* Sr2Ca2Zn3 (R-3m): r²SCAN volume 30.6 Å³ per atom
* MgCdS2 (R3m), (11-20) surface, 4.1 Å film: HSE06 mean distance to the nearest neighbour 2.397 Å, distance between the film's outermost nuclei 2.496 Å, shortest distance between two atoms 2.358 Å
* Sr3Lu4O9 (R3), Ti substituting for Lu (site 3 of 4), 1 in 8: HSE06 calculated widest gap near the Fermi level 2.792 eV, calculated gap between filled and empty levels 2.221 eV, net spin moment of the cell 1 μB, largest spin moment on one atom 0.756 μB
* Ba4C4BrCl (C2): r²SCAN energy of mixing from Ba2C2Br and Ba2C2Cl in the C2/c structure 2.081 meV/atom
* SrTi2Nb2O6 (P4/mmm), neutral Nb vacancy defect, supercell size: 33 atoms, reference: pure elements: vdW-DF-cx (remark: doubtful: it includes the strain energy of another functional's geometry) formation energy 2.33 eV
* Mg5TiIr6(001) surface (Immm), 19.5 Å thick: r2SCAN+D3(BJ) work function 4.18 eV
* GdSeO3Cl (Pnma), (010) surface, 3.5 Å film: PBEsol+SOC surface energy 0.43 J/m²
* Ba2Au4Zn3Ga (P-4m2), neutral Au-on-Zn antisite (5-fold site), 30-atom cell: r2SCAN+SOC density of states within about 0.4 eV of the Fermi level 0.422 states/eV per atom
* Sc2FeCo3 (P63/mmc): PBEsol bulk modulus 144 GPa
* La5CoSn (P4/mmm), Rh atom occupying a Co lattice site, substituted fraction x = 1/4: PBEsol substitution energy -1.23 eV
* SrLaIr2Ge4 (Amm2), (010) surface, 6.6 Å film: r²SCAN work function 3.77 eV
* InSn2 (I4/mmm): LDA+SOC (remark: doubtful) mean Fermi velocity 10.22 10⁵ m/s
* Nb3WS8 (Cm): r2SCAN-L density of states within about 0.4 eV of the Fermi level 0.564 states/eV per atom
* Fe7Co (Fmmm), (110) surface, 7.9 Å film: PET-OMat-S (machine-learned potential) surface energy 2.41 J/m²
* K2NaIrH6 (Fm-3m): MVS electron effective mass 0.53 electron masses
* Ta5Rh (P4/mmm): PBEsol+DMFT calculated band gap 0.00 eV
* ZrPd5Ga (P4/mmm): WC density of states within about 0.4 eV of the Fermi level 0.211 states/eV per atom
* Nb3B4 (C2/m), Hf atom occupying a Nb lattice site (7-fold site), substituted fraction x = 1/15: vdW-DF2 density of states within about 0.4 eV of the Fermi level 0.295 states/eV per atom
* Fe3Ge (Fm-3m), Ag substituting for Ge, 1 in 8: PBEsol+DMFT largest lasting moment of a d shell in the paramagnet 2.421 μB, largest instantaneous moment of a d shell 2.662 μB
* Sr3Ti2AlO9 (P-3m1), neutral O vacancy (next to 1 Al and 1 Ti), 45-atom cell: HSE12s density of states within about 0.4 eV of the Fermi level 0.211 states/eV per atom
* Pb2SnSTe2(11-20) surface (P3m1), 4.4 Å thick: HISS electron affinity 3.35 eV
* Fe2Co3Ni2 (C2/m): PBEsol formation energy 0.00 eV per atom
* delafossite ScCuO2(11-20) surface (R-3m), 9.6 Å thick: r2SCAN+D3(BJ)-ATM surface energy 1.35 J/m²
* MgBi2(001) surface (C2/m), 8.6 Å thick: HSE06 (remark: doubtful: it includes the strain energy of another functional's geometry) surface energy 0.22 J/m²
* BaSr3S4(110) surface (P4/mmm), 9.1 Å thick: r²SCAN electron affinity 1.70 eV
* CoNi2Ga6 (P-3m1), neutral Ni vacancy defect, supercell of 36 atoms: r²SCAN mean outward shift of the defect site's first shell of neighbours -0.027 Å, largest shift of a host atom 0.152 Å
* IrNi3Si4 (R3), neutral Ir vacancy, 32-atom cell: HSE06 density of states within about 0.4 eV of the Fermi level 0.242 states/eV per atom
* Mg3Y3PtPd2 (P31m), Sn atom occupying a Mg lattice site, substituted fraction x = 1/9: HISS density of states within about 0.4 eV of the Fermi level 0.527 states/eV per atom
* Mg2Au3Bi (P4/mmm), (110) surface, 7.1 Å film: HSE12s calculated band gap 0.00 eV
* HfZrMoRh (F-43m), Ag atom occupying a Rh lattice site, substituted fraction x = 1/8: vdW-DF-C09 density of states within about 0.4 eV of the Fermi level 0.785 states/eV per atom
* Fr3Cu3As2 (R-3m): r²SCAN lattice constant a 6.473 Å, lattice constant c 21.27 Å
* Ca4ZnAl (P4/mmm): MACE-MPA-0 (machine-learned potential) bulk modulus 24 GPa